Formula, Functional, Remark, Energy of reaction with all species adsorbed separately [eV]
CH2CH(CH2)O(ads) → CH2CHCH2(ads) + O(ads) on the Ir(100) surface, RPBE//rev-vdW-DF2, not checked against measurements, -0.32